InGd3 (Pm-3m) | r2SCAN meta-GGA | magnetic moment: 5.83 μB/atom
FeReMoB2 (Cmmm) | r2SCAN meta-GGA | magnetic moment: 0.00 μB/atom
Al3Ni4Ti2 (R-3m) | DFT (PBE) | crystal density: 5.53 g/cm³ | E_compound − E_competing phases: 56 meV/atom | cohesive energy: 4.99 eV/atom | density of states at the Fermi level: 0.63 per eV per atom
β-Zn2BaP2 | r2SCAN meta-GGA | crystal density: 5.15 g/cm³ | E_compound − E_competing phases: 25 meV/atom | cohesive energy: 3.17 eV/atom